First-principles data

| compound | symmetry | functional | remark | dissociative chemisorption energy of NH3 with fragments on neighbouring sites at the RPBE level [eV] |
|---|---|---|---|---|
| (131)-oriented CuCaGe3 surface | #65 | RPBE | on (131), N next to Ca, H to Ge | 0.27 |